Computed values

At the DFT-r2SCAN level, La₃LuBiSb₃ (space group #38) (+0.75% biaxial strain in the (001) plane) shows a density of states within about 0.2 eV of the Fermi energy of 0.088 states/eV per atom, an E_strained − E_unstrained of 1.192 meV atom⁻¹ and a mean in-plane normal stress in the tension-positive convention of 0.788 GPa.

According to OFR2, MnMo₅ (space group #65) (remark: not the ground state) has a density of states within about 0.2 eV of the Fermi energy of 0.869 states/eV per atom, a spin polarization near EF of 38.73 % and a maximum spin magnetic moment on a single atom of 2.644 μB.

At the DFT (LDA) level, ordered Ta₀.₅Nb₀.₅Co₂Al (space group #123) shows a density of states within about 0.2 eV of the Fermi energy of 0.850 states/eV per atom, a spin polarization near EF of -1.92 % and a maximum spin magnetic moment on a single atom of 0.740 μB.

According to HSE12s, Cr₃GaN (space group #63) (on the lattice of Ti3GaN) has a density of states within about 0.2 eV of the Fermi energy of 0.241 states/eV per atom, a spin polarization near EF of 49.97 % and a maximum spin magnetic moment on a single atom of 3.345 μB.

At the HSE12s level, Sr₂RuCuZn₆ (space group #12) shows a density of states within about 0.2 eV of the Fermi energy of 0.344 states/eV per atom.

According to DFT-r2SCAN, L12 TiPt₃ (-2% uniaxial strain along [110]) (remark: doubtful) has a density of states within about 0.2 eV of the Fermi energy of 0.388 states/eV per atom and an average electron speed at the Fermi level of 2.722 10⁵ m/s.

According to rVV10+SOC, Ni₄CuSn (space group #12) has a density of states within about 0.2 eV of the Fermi energy of 0.809 states/eV per atom.

According to DFT-HSE06, MnAgIn₂Te₄ (space group #121) (-1.5% biaxial strain in the (001) plane) has a density of states within about 0.2 eV of the Fermi energy of 0.305 states/eV per atom, a spin polarization near EF of -67.11 % and a maximum spin magnetic moment on a single atom of 4.376 μB.

At the DFT-r2SCAN level, In4NAs3 (space group Pmm2) (on the lattice of In4NP3) shows a density of states within about 0.2 eV of the Fermi energy of 0.028 states/eV per atom.

At the DFT-PBEsol level, AuPbBi (space group #156) shows a density of states within about 0.2 eV of the Fermi energy of 0.458 states/eV per atom and an average electron speed at the Fermi level of 9.451 10⁵ m/s.

According to AM05, FeB-type TiB (+4.5% uniaxial strain along [100], other dimensions held) has a density of states within about 0.2 eV of the Fermi energy of 0.526 states/eV per atom.

According to DFT-PBEsol, YZrPt₂ (space group #123) has a density of states within about 0.2 eV of the Fermi energy of 0.876 states/eV per atom, an average electron speed at the Fermi level of 4.546 10⁵ m/s, a G_Hill of 36.33 GPa, an E_VRH of 100.1 GPa, an elastic constant C11 of 183.0 GPa and an elastic constant C12 of 118.8 GPa.

According to DFT-r2SCAN, FeNiAs (space group #189) (spins up-up-down) has a density of states within about 0.2 eV of the Fermi energy of 0.491 states/eV per atom, a spin polarization near EF of -10.62 % and a maximum spin magnetic moment on a single atom of 2.922 μB.

At the DFT-PBEsol level, TiCrP (space group P-62m) shows a density of states within about 0.2 eV of the Fermi energy of 0.540 states/eV per atom.

At the DFT-PBEsol level, Rh₂NiCu₅ (space group #12) shows a density of states within about 0.2 eV of the Fermi energy of 0.891 states/eV per atom, a spin polarization near EF of -11.68 % and a maximum spin magnetic moment on a single atom of 0.210 μB.

At the DFT (LDA) level, CaVNO₂ (space group #140) shows a density of states within about 0.2 eV of the Fermi energy of 0.139 states/eV per atom.